HSEsol run on Be₇Cu₁₆PbGe₇SiTe₃₂ (P1) finished: net magnetic moment = 0.0 μB per atom
r²SCAN+U, scaled to measurement run on warwickite-type MgScO₄B finished: energy of Mn²⁺'s emission from r2SCAN+U = 1.77 eV
DFT (r2SCAN) run on WScN (P4/nmm) finished: bulk modulus = 232 GPa
DFT (r2SCAN) run on Cu₄Rh₁₁Nb₃ (Cmmm) finished: volume = 14 Å³ per atom
hybrid DFT (HSE06) run on CdMg₄O₅ (R3̄m) finished: volume = 10 Å³ per atom
r²SCAN+U+rVV10 run on Na2Mg3Fe5O10 (P-1) finished: net magnetic moment = 0.0 μB per atom
DFT (r2SCAN) run on (001)-oriented VTiGe surface (P4/nmm) (remark: on (001), next to Ti) finished: barrier to splitting gaseous CH4 in r2SCAN = 0.75 eV, barrier to splitting adsorbed CH4 in r2SCAN = 0.94 eV, transition-state energy for splitting CH4 in r2SCAN = 0.75 eV, energy of CH4's fragments side by side in r2SCAN = 0.05 eV
r²SCAN+rVV10 run on (0001)-oriented LiTlBaMgP₂O₁₂S surface (P3̄) finished: semilocal ionisation energy = 7.37 eV, semilocal electron affinity = 4.92 eV
r²SCAN+U run on Co₃BiO₆ (C2/m), NSP calculation finished: density = 7.05 g/cm³
DFT-PBEsol run on Na3SbO4 (P2/c) finished: formation energy = -1.7 eV per atom [observed: Na3SbO4 (phase not stated): formation enthalpy = -352 kcal/mol (298 K)]
DFT (r2SCAN) run on (112)-oriented W₄V surface (I4/mmm) finished: work function = 4.4 eV
r²SCAN+U+rVV10 run on CuSi₂O₅ (C2/m) (remark: the magnetic order is undecided) finished: largest atomic moment = 0.72 μB, magnetisation = 0.10 T, lead of parallel spins over the best other order = 0.0 meV per magnetic atom
hybrid DFT (HSE06) run on V₄Ta₄CrSr₇O₂₄ (Cmm2) finished: computed band gap = 2.3 eV
DFT (r2SCAN) run on (0001)-oriented Sc₂Y₂CsGeS₄ surface (R3̄m) finished: work function = 2.0 eV
hybrid DFT (HSE06) run on Ga₁₅MnAs₁₅Te (R3m) finished: computed band gap = 1.2 eV
r²SCAN+U run on CuKO₂ (Pnma) finished: bulk modulus = 33 GPa